Calculated properties

Task: estimate the PBE result for tetragonal barium ditelluride (space group I4/mmm).
Answer: mass density 5.03 g cm⁻³, formation energy ΔEcp relative to the most competing phases 95 meV/atom and atomization energy per atom 3.36 eV atom⁻¹

Q: What does r²SCAN+U give for orthorhombic Fe5NaO8 (space group Pmna)?
A: The mass density is 4.74 g cm⁻³ and the formation energy ΔEcp relative to the most competing phases is 13 meV/atom.